Simulation summary

| Compound | Symmetry | Case | Method | Ideal strength under tension parallel to c [GPa] | ε at σ$_{max}$ in tension [%] |
|---|---|---|---|---|---|
| GaRh$_4$Ti$_2$Sb | P4/mmm | along: 0 0 1 | r2SCAN meta-GGA | 26.0 | 24 |